Computed values

According to DFT-r2SCAN, interstitial H at the Σ11 (113)[1-10] symmetric tilt grain boundary in L12 Al3Sc (0.9 solute atoms per nm²) (remark: not checked against measurements) has an E_seg at the most stable site vs. the same site type in bulk Al₃Sc (negative if bound) of -0.81 eV.